Compound & Symmetry & Case & Method & E_surf [J/m^2] \\
\hline
Sc4O5 & I4/m & (100) surface & DFT (r2SCAN) & 1.35 \\